Computed values

Within PBEsol on r²SCAN+rVV10 geometries, a (110)-oriented SrTiO3/CaTiO3 perovskite superlattice (3 and 1 cation planes in turn, stress-free, space group Pnc2, pseudocubic axes a ≤ b) (remark: not checked against measurements) is found to have an average BEC of Ti along a of 7.06 e, a mean Born charge of titanium in the b direction of 7.06 e, an average c-axis Born charge of titanium of 6.51 e, an average BEC of O along a of -3.19 e, a mean Born charge of oxygen in the b direction of -3.19 e and an average c-axis Born charge of oxygen of -3.03 e.
Sr5Ti4O13:Pb (Ruddlesden-Popper structure, 4 Pb in place of Sr per 2 f.u.) (lowest arrangement found, stress-free, space group P-1, the ideal Ruddlesden-Popper cell's axes a ≤ b) was studied in PBEsol on r²SCAN+rVV10 geometries (remark: not checked against measurements), where its average BEC of Ti along a equals 6.84 e, its mean Born charge of titanium in the b direction equals 6.12 e, its average c-axis Born charge of titanium equals 6.89 e, its average BEC of O along a equals -3.28 e, its mean Born charge of oxygen in the b direction equals -2.94 e and its average c-axis Born charge of oxygen equals -3.25 e.
a (001)-oriented SrTiO3/LaScO3 perovskite superlattice (1 and 1 cation planes in turn, stress-free, space group Pc, pseudocubic axes a ≤ b) was studied in PBEsol on r²SCAN+rVV10 geometries (remark: not checked against measurements), where its average BEC of Ti along a equals 6.00 e, its mean Born charge of titanium in the b direction equals 6.00 e, its average c-axis Born charge of titanium equals 5.77 e, its average BEC of Sc along a equals 4.17 e, its mean Born charge of scandium in the b direction equals 4.17 e and its average c-axis Born charge of scandium equals 4.60 e.
perovskite BaTiO3 with 1 Ba replaced by Y and 1 Ti by Al in a supercell of 8 formula units (one quasi-random cell, stress-free, space group Cm, pseudocubic axes a ≤ b ≤ c) was studied in PBEsol on r²SCAN+rVV10 geometries (remark: not checked against measurements), where its average BEC of Ti along a equals 6.53 e, its mean Born charge of titanium in the b direction equals 6.53 e, its average c-axis Born charge of titanium equals 5.84 e, its average BEC of Al along a equals 3.94 e, its mean Born charge of aluminum in the b direction equals 3.94 e and its average c-axis Born charge of aluminum equals 4.01 e.